DFT results

Compound, Symmetry, Case, Method, Remark, Result, measured
Ca2IrAgC, "P4/mmm, tetragonal", "Pb_{Ag} center, 1 in 6", r2SCAN+SOC, -, DOS within ~0.4 eV of EF 0.352 states/eV per atom, -
Sc5Al3, "I4/mmm, tetragonal", -, PET-OMat-S (machine-learned potential), without LO-TO splitting, highest-frequency Γ mode without LO–TO splitting 283 1/cm, -
Au2GaSn2, "Cmc2_1, orthorhombic", "Al_{Ga} center, 1 in 6", HSEsol, -, DOS within ~0.4 eV of EF 0.227 states/eV per atom, -
GaAl6N7, "Imm2, orthorhombic", -, HSE06, -, calculated width of the largest electronic gap close to EF 4.354 eV; calculated HOMO-LUMO gap 4.354 eV, -
CaMg2AsSb, P3m1, "(11-20) surface, 13.5 Å film", HSE06, -, calculated direct band gap 1.683 eV, -
AuAg6In2, "C2/m, monoclinic", "Ag_{In} (q = 0) center, 36-atom cell, from the pure elements", PBEsol, -, ΔEf 0.3 eV, -
AgBC4N4, "P-43m, cubic", "F_{C} center, 1 in 12", PBEsol, -, total magnetization of the cell 1 Bohr magnetons; maximum site-projected spin moment 0.804 Bohr magnetons, -
Y2CrAgC, "P4/mmm, tetragonal", "Lu_{Y} center, 1 in 12", r2SCAN, -, unit-cell edge length a 5.009 Å; lattice constant c 3.888 Å; mean dopant-site bond length (CN = 2) 2.463 Å; change in average atomic volume -0.588 %, -
PdAu3Sn6, "P3m1, trigonal", -, HSE06, -, DOS within ~0.2 eV of EF 0.366 states/eV per atom, -
BaSr2AlO, "Pmmm, orthorhombic", -, PBEsol, -, DOS within ~0.4 eV of EF 0.676 states/eV per atom, -
Rh4NiIn5(110) surface, "P4/mmm, tetragonal", 6.6 Å film, PBEsol, -, E_surf 1.3 J m-2, -
IrCo2Pt(11-20) surface, "R-3m, rhombohedral", 4.0 Å film, PBEsol+DMFT, -, long-time d-shell moment in the paramagnet (maximum over sites) 1.472 Bohr magnetons; instantaneous d-shell moment (maximum over sites) 1.871 Bohr magnetons; mass enhancement factor 3.148, -
Rb2LiCoCl6, "P-3m1, trigonal", "V_{Cl} (q = 0) center, 30-atom cell", HSE06, doubtful, calculated width of the largest electronic gap close to EF 1.331 eV, -
Ti6Al2C, "Fm-3m, cubic", -, r2SCAN, -, DOS within ~0.4 eV of EF 0.935 states/eV per atom; spin polarisation of the electronic states near the Fermi level -16.58 %; maximum site-projected spin moment 0.278 Bohr magnetons, -
Li3Cu2O4, "C2/m, monoclinic", -, PBEsol, -, E_form -1.3 eV/atom, -
BaYPt2P2, P-3m1, "(11-20) surface, 10.3 Å film", v2-sregTM, -, work function Φ 3.6 eV, -
CaScTaIr2, "I-4m2, tetragonal", -, PBEsol, -, C33 212.7 GPa; C44 33.89 GPa; Poisson's ratio from the Hill-averaged bulk and shear moduli 0.377; vL (polycrystal) 4.170 km s⁻¹; polycrystalline shear wave velocity 1.850 km s⁻¹; ΘD (elastic) 227.1 K, -
Co7Ni5, "Pmm2, orthorhombic", "V_{Ni} (q = 0) center (next to 5 Co and 7 Ni), 36-atom cell, Ni-rich", GAM, doubtful: it includes the strain energy of another functional's geometry, ΔEf 2.3 eV, -
VPt3S4Se4, Pm, -, r2SCAN+D3(BJ), -, maximum site-projected spin moment 1.258 Bohr magnetons, -
In6P4SbAs, "C222, orthorhombic", -, B1WC, doubtful: it includes the strain energy of another functional's geometry, mixing enthalpy with respect to I-4m2 In3P2As and I-4m2 In3P2Sb 2.518 meV atom⁻¹, -
GdMn2Si2(100) surface, "I4/mmm, tetragonal", 5.8 Å film, HSE06, doubtful: it includes the strain energy of another functional's geometry, E_surf 1.6 J m-2, -
IrNiCuAg4, "Cm, monoclinic", -, r2SCAN+rVV10, doubtful: it includes the strain energy of another functional's geometry, E_form 0.3 eV/atom, -
Ni4Au2Si7, -, "slab cut parallel to the (001) plane, about 8 Å thick, with Pt for the outermost Ni", PBEsol, -, work function Φ 5.1 eV, -
PdSi3P4, "I-42m, tetragonal", "Ga_{Si} center (site 1 of 2), 1 in 12", MACE-MPA-0 (machine-learned potential), -, energy of substitution -0.5 eV, -
Ca3Pt2Rh2Ge4, "Immm, orthorhombic", "V_{Ca} (q = 0) center (12-fold site), 33-atom cell, from the pure elements", PET-OMat-S (machine-learned potential), -, ΔEf 3.1 eV, -
tetragonal BaO2, "I4/mmm, tetragonal", -, PBEsol, doubtful, lattice constant c 6.754 Å, c = 6.841 Å (CaC2 type)
Sc2Pd9Te, "P4/mmm, tetragonal", -, SevenNet-0 (machine-learned potential), -, C44 9.81 GPa; Poisson's ratio from the Hill-averaged bulk and shear moduli 0.429, -
BeAg2SnTe4, I-42m, "(100) surface, 9.1 Å film", r2SCAN, -, valence band maximum below the vacuum level 5.0 eV, -
perovskite YGaO3, Pnma, "Sc substituting for Y, 1 in 8", r2SCAN, -, unit-cell edge length a 5.527 Å; b-axis lattice constant 7.546 Å; lattice constant c 5.236 Å; mean dopant-site bond length (CN = 8) 2.357 Å; change in average atomic volume -0.942 %, -
LaRuCoB2, "I-4m2, tetragonal", -, PBEsol, -, V/N 14 A^3/atom, -
HfIrIn, P-62m, "neutral Hf vacancy, 27-atom cell, from the pure elements", r2SCAN+SOC, doubtful: it includes the strain energy of another functional's geometry, ΔEf 3.3 eV, -
Hf9Ta2NbO3, P-3m1, -, SevenNet-l3i5 (machine-learned potential), -, ΘD (elastic) 229.2 K, -